[DFT-r2SCAN] Mg2Pt9Cu (P4/mmm, No. 123): Mg-site V_zz = -0.04 ×10²¹ V/m², quadrupole asymmetry parameter for magnesium = 0.00, absolute value of eQV_zz/h at the magnesium nucleus = 0.214 MHz, highest Mg NQR frequency = 0.064 MHz, Cu-site V_zz = -0.16 ×10²¹ V/m², quadrupole asymmetry parameter for copper = 0.00